[r2SCAN with HSE06 band edges] orthorhombic MgSnN2, Co_{Sn}, in equilibrium with the phases into which the crystal would decompose: formation energy ΔEf with the Fermi level at the center of the bandgap = 2.38 eV
[r2SCAN meta-GGA] RuP3O9 (space group P-1): atomic volume = 14.1 Å3/atom
[HSE06 hybrid DFT] LaCeGeCl2 (space group P3m1): calculated band gap of the monolayer = 0.78 eV
[r2SCAN meta-GGA] Sc6Ru7Al16 (space group Fm-3m), (110) surface, ending in half a plane of Al over Sc2Ru3Al8: workfunction = 4.31 eV
[HSE06 hybrid DFT] InGa3N4 (space group P3m1), interstitial H: (+/0) CTL above the VBM = 1.84 eV, (+/0) CTL below the CBM = 0.02 eV
[HSE06 hybrid DFT] HfZrO4 (space group Pc), Ga on Hf's site next to Si on Hf's site, an ordered alloy (remark: some electrons of Ga_Hf–Si_Hf(-3) may be the host's own): net spin magnetic moment ms at defect charge -3 = 0 μ_B
[r2SCAN+rVV10] cubic antiperovskite Ba3SnO, V_{Ba}[0], Ba-rich: unrelaxed E_form = 3.21 eV
[r2SCAN meta-GGA] HfNb3O6(21-34) surface (space group R-3), outermost layer HfNb3O6, subsurface HfNb3O6, from the bulk band edges: ionization potential (IP) = 4.10 eV